Computed values

When La4Au3Ag (space group Pmm2) is calculated with SevenNet-0 (machine-learned potential), the K_0 is 57 GPa.
We ran optB88-vdW+SOC on UPd2Si2 (space group I4/mmm) and found that its total magnetic moment per atom is 0.00 Bohr magnetons per atom.